Within r2SCAN+rVV10, silicon substituting for aluminum at the 180-degree domain wall on (10-10) in wurtzite AlN (the zigzag inversion boundary IDB*, charge +1, one defect per 93 Å² of wall) is found to have a shortest bond of Si (at its best place at the wall) of 1.76 Å, a Bader charge of Si (at its best place at the wall) of 3.16 e, a shortest bond of Si (in its preferred domain) of 1.77 Å and a Bader charge of Si (in its preferred domain) of 3.15 e.